Simulation summary

Crystal; Space group; Theory; Electron mobility (directional average, 300 K) [cm2/V·s]; Electron mobility perpendicular to the c axis at 300 K [cm2/V·s]; Electron mobility μe in the c direction at 300 K [cm2/V·s]; Tr(μh)/3 at T = 300 K [cm2/V·s]; Hole mobility in the ab plane at 300 K [cm2/V·s]; μh,c (300 K) [cm2/V·s]
GaAl2P2As; I-4m2; PBEsol on HSE06 bands + spin-orbit coupling; 389.3; 401.6; 364.8; 179.9; 185.4; 168.9